Computed values

Within r²SCAN, KGe₃NbO₉ in P6̄c2 is found to have a mass per unit volume of 3.79 g cm⁻³, an energy relative to competing phases of 16 meV atom⁻¹ and a cohesive energy E_c of 5.32 eV per atom. Within r²SCAN, BaN₃Br in P2₁/m is found to have a mass per unit volume of 4.14 g cm⁻³, an energy relative to competing phases of 27 meV atom⁻¹ and a cohesive energy E_c of 4.49 eV per atom. Within r²SCAN, RuCeN₂H in P4/mmm is found to have a mass per unit volume of 8.23 g cm⁻³, an energy relative to competing phases of 191 meV atom⁻¹, a cohesive energy E_c of 5.12 eV per atom and a D(E_F) of 0.63 per eV per atom. NbPbS₂ in P6̄m2 was studied in r²SCAN, where its mass per unit volume equals 7.23 g cm⁻³, its cohesive energy E_c equals 4.78 eV per atom and its D(E_F) equals 0.265 per eV per atom. CrP2 in Pnnm was studied in r²SCAN, where its mass per unit volume equals 4.17 g cm⁻³, its energy relative to competing phases equals 11 meV atom⁻¹ and its cohesive energy E_c equals 3.84 eV per atom. Within DFT-LDA, Rb3CuTiS4 in C2 is found to have a mass per unit volume of 3.25 g cm⁻³. TiCdCs₂Se₄ in Imm2 was studied in r²SCAN, where its mass per unit volume equals 4.19 g cm⁻³, its energy relative to competing phases equals 14 meV atom⁻¹ and its cohesive energy E_c equals 3.48 eV per atom. Within r2SCAN+rVV10, TlGeClF₂ in P2₁/m is found to have a mass per unit volume of 5.35 g cm⁻³, an energy relative to competing phases of 48 meV atom⁻¹ and a cohesive energy E_c of 3.70 eV per atom. AgTiOF3 in Pc was studied in optB86b-vdW, where its mass per unit volume equals 4.73 g cm⁻³ and its energy relative to competing phases equals -14 meV atom⁻¹. CuLaH₃ in Pm3̄m was studied in r²SCAN, where its mass per unit volume equals 6.52 g cm⁻³, its energy relative to competing phases equals 223 meV atom⁻¹, its cohesive energy E_c equals 3.29 eV per atom and its D(E_F) equals 0.29 per eV per atom. Within r²SCAN, InAuBa₆N₂ in Cm is found to have a mass per unit volume of 5.53 g cm⁻³ and a cohesive energy E_c of 3.37 eV per atom. Within r²SCAN, ReBO₄ in I4₁/amd is found to have a mass per unit volume of 8.21 g cm⁻³, an energy relative to competing phases of 313 meV atom⁻¹ and a cohesive energy E_c of 5.93 eV per atom. BeGeO₃ in Cc was studied in r²SCAN, where its mass per unit volume equals 3.78 g cm⁻³, its energy relative to competing phases equals 98 meV atom⁻¹ and its cohesive energy E_c equals 5.43 eV per atom. Within r2SCAN+D4, Ga₂CdGe₂Te₂Br₂ in R3̄m is found to have a mass per unit volume of 5.26 g cm⁻³ and an energy relative to competing phases of 2 meV atom⁻¹. Within r2SCAN+rVV10, BiCa₂ in I4/mmm is found to have a mass per unit volume of 4.91 g cm⁻³, an energy relative to competing phases of -6 meV atom⁻¹ and a cohesive energy E_c of 3.26 eV per atom. IrAcH₃ in Pm3̄m was studied in r²SCAN, where its mass per unit volume equals 11.83 g cm⁻³, its energy relative to competing phases equals 172 meV atom⁻¹, its cohesive energy E_c equals 4.02 eV per atom and its D(E_F) equals 0.24 per eV per atom. Cs₄GeBr₃Cl₃ in R3c was studied in r²SCAN, where its mass per unit volume equals 3.49 g cm⁻³, its energy relative to competing phases equals 11 meV atom⁻¹ and its cohesive energy E_c equals 3.11 eV per atom. Within GGA-PBE, Ru₂ZrSi₂ in I4/mmm is found to have a mass per unit volume of 7.38 g cm⁻³, an energy relative to competing phases of 42 meV atom⁻¹, a cohesive energy E_c of 6.54 eV per atom and a D(E_F) of 0.39 per eV per atom. Within GGA-PBE, CuBa₃Li₂As₃ in P6̄m2 is found to have a mass per unit volume of 4.95 g cm⁻³, an energy relative to competing phases of 22 meV atom⁻¹ and a cohesive energy E_c of 3.27 eV per atom. Within GGA-PBE, IrRuV₂ in I4/mmm is found to have a mass per unit volume of 11.89 g cm⁻³, an energy relative to competing phases of 58 meV atom⁻¹, a cohesive energy E_c of 6.54 eV per atom and a D(E_F) of 1.38 per eV per atom. Within optB86b-vdW, BiNH₂S in Immm is found to have a mass per unit volume of 5.17 g cm⁻³ and an energy relative to competing phases of 128 meV atom⁻¹. Sn₂HgBi₂F₄ in P3̄m1 was studied in r²SCAN, where its mass per unit volume equals 7.37 g cm⁻³, its energy relative to competing phases equals 228 meV atom⁻¹, its cohesive energy E_c equals 3.05 eV per atom and its D(E_F) equals 0.05 per eV per atom. Within r2SCAN+rVV10, Al₁₁Hf₄Si in Pmmm is found to have a mass per unit volume of 6.51 g cm⁻³, an energy relative to competing phases of 22 meV atom⁻¹, a cohesive energy E_c of 4.96 eV per atom and a D(E_F) of 0.31 per eV per atom. Within r²SCAN, PdSr₂Na₂ in I4/mmm is found to have a mass per unit volume of 3.03 g cm⁻³, an energy relative to competing phases of 47 meV atom⁻¹, a cohesive energy E_c of 2.20 eV per atom and a D(E_F) of 0.44 per eV per atom.